{"compound": "Ba3Zr2TiO9", "space_group": "P-3m1, #164", "method": "PBEsol", "calculated width of the largest electronic gap close to EF [eV]": 2.564, "calculated energy gap between occupied and unoccupied states [eV]": 2.564}